First-principles data

Formula & System & Method & d(In–N) at the TS (bond formed) [angstrom] & d(In–H) at the TS (bond formed) [angstrom] & R(N-H) in the transition-state geometry, bond broken [angstrom] & Lower bound on the TS imaginary frequency [cm^-1] \\
\hline
H-covered GaN(000-1) & reaction InCH3(g) + H* → InH(CH3)* (insertion in a surface bond) at a surface N atom, H on three top atoms in four, 1.05 nm² cell & r2SCAN+rVV10 & 3.33 & 1.81 & 1.82 & 615 \\